ScPt2Si (space group Cmcm), (110) surface, 3.4 Å film by SevenNet-0 (machine-learned potential) → surface energy γ 1.45 J/m²
In3NiPd (space group P-3m1), (11-20) surface, 8.9 Å thick film by HISS (remark: doubtful: it includes the strain energy of another functional's geometry) → surface energy γ 1.05 J/m²
PtRu (space group R-3m), (11-20) surface, 4.1 Å thick film by DFT (r2SCAN) → surface energy γ 2.50 J/m²
Sn3Au3K (space group Pmmn), (001) surface, 9.3 Å thick film by hybrid DFT (HSE06) (remark: doubtful: it includes the strain energy of another functional's geometry) → surface energy γ 0.53 J/m²
HfPdCu (space group I4mm), (110) surface, 11.9 Å film by DFT-PBEsol → surface energy γ 1.78 J/m²
Al12Cr (space group Im-3), (001) surface, 7.5 Å thick film by hybrid DFT (HSE06) (remark: doubtful: it includes the strain energy of another functional's geometry) → surface energy γ 0.98 J/m²
CoRb3H6 (space group Fm-3m), (110) surface, 11.9 Å thick film by MACE-MPA-0 (machine-learned potential) → surface energy γ 0.28 J/m²
TaNiGa (space group P-62m), (10-10) surface, 5.4 Å film by HISS (remark: doubtful: it includes the strain energy of another functional's geometry) → surface energy γ 3.07 J/m²
HfPTe (space group Immm), (100) surface, 10.8 Å thick film by MACE-MPA-0 (machine-learned potential) → surface energy γ 0.91 J/m²
Tl2YNaCl6 (space group R-3), (11-20) surface, 7.5 Å thick film by SOGGA (remark: doubtful: it includes the strain energy of another functional's geometry) → surface energy γ 0.23 J/m²
CuCaO2 (space group Cmmm), (110) surface, 18.9 Å thick film by DFT (r2SCAN) → surface energy γ 1.32 J/m²
RhTeS2 (space group R-3m), (11-20) surface, 7.1 Å thick film by hybrid DFT (HSE06) (remark: doubtful: it includes the strain energy of another functional's geometry) → surface energy γ 0.67 J/m²
MgCu2GeSe4 (space group I-42m), (100) surface, 14.3 Å film by PBEsol+D3 (remark: doubtful: it includes the strain energy of another functional's geometry) → surface energy γ 1.12 J/m²
PdNbZr2 (space group P4/mmm), (110) surface, 9.5 Å thick film by optB88-vdW (remark: doubtful: it includes the strain energy of another functional's geometry) → surface energy γ 1.99 J/m²
Ga2BaSi2 (space group Cmcm), (100) surface, 8.5 Å thick film by DFT (LDA) (remark: doubtful: it includes the strain energy of another functional's geometry) → surface energy γ 0.87 J/m²
Pt2NiCu3 (space group C2/m), (100) surface, 11.7 Å film by vdW-DF-C09 (remark: doubtful: it includes the strain energy of another functional's geometry) → surface energy γ 2.68 J/m²
MoHfN (space group P4/nmm), (100) surface, 9.5 Å thick film by DFT (r2SCAN) → surface energy γ 3.21 J/m²
Ru5Hf4Y (space group P4/mmm), (110) surface, 9.1 Å thick film by hybrid DFT (HSE06) (remark: doubtful: it includes the strain energy of another functional's geometry) → surface energy γ 2.51 J/m²
NiSrF6 (space group R-3m), (11-20) surface, 3.6 Å thick film by r²SCAN-L (remark: doubtful: it includes the strain energy of another functional's geometry) → surface energy γ 0.32 J/m²
SnNi2Hf2 (space group P42/mnm), (100) surface, 10.5 Å thick film by DFT (r2SCAN) → surface energy γ 2.05 J/m²
Al3Ni3PtCo (space group P4mm), (110) surface, 8.0 Å thick film by hybrid DFT (HSE06) (remark: doubtful: it includes the strain energy of another functional's geometry) → surface energy γ 1.96 J/m²
Ta5Mo4 (space group I4/mmm), (101) surface, 12.1 Å film by EAM (force field) → surface energy γ 2.45 J/m²
HfTi3Bi2P2 (space group P3m1), (11-20) surface, 5.5 Å film by MACE-MPA-0 (machine-learned potential) → surface energy γ 1.34 J/m²
Pb2HgO2Cl2 (space group C2/m), (110) surface, 3.7 Å film by DFT (r2SCAN) → surface energy γ 0.26 J/m²
MoNb5Ti2 (space group I4/mmm), (100) surface, 6.8 Å thick film by hybrid DFT (HSE06) (remark: doubtful: it includes the strain energy of another functional's geometry) → surface energy γ 2.19 J/m²
Ca6ZnAl (space group I4/mmm), (100) surface, 13.2 Å film by DFT (r2SCAN) → surface energy γ 0.59 J/m²
AlY3 (space group Pm-3m), (311) surface, 8.5 Å thick film by optPBE-vdW (remark: doubtful: it includes the strain energy of another functional's geometry) → surface energy γ 1.20 J/m²
AuRh2La2 (space group Cmmm), (110) surface, 11.4 Å thick film by hybrid DFT (HSE06) (remark: doubtful: it includes the strain energy of another functional's geometry) → surface energy γ 1.10 J/m²
Zn2ZrSc (space group Fm-3m), (110) surface, 4.7 Å thick film by PET-MAD-S 1.6 (machine-learned potential) → surface energy γ 1.41 J/m²
Sc5AsSe5 (space group C2/m), (100) surface, 11.4 Å thick film by N12 (remark: doubtful: it includes the strain energy of another functional's geometry) → surface energy γ 1.20 J/m²
InNi2CoSb (space group P-6m2), (11-20) surface, 8.2 Å thick film by SevenNet-0 (machine-learned potential) → surface energy γ 1.04 J/m²
AlHg2KS4 (space group I222), (001) surface, 12.7 Å thick film by r²SCAN+D3(BJ)-ATM → surface energy γ 0.28 J/m²